Calculated properties

Q: What does B2GP-PLYP-D3(BJ)//ωB97X-D3(BJ) give for the gas-phase dissociative ionization e⁻ + AlMe2(nPr) → AlMe2⁺ + nPr + 2 e⁻ (remark: not checked against measurements)?
A: The thermochemical reaction threshold ΔE(0 K) is 9.35 eV.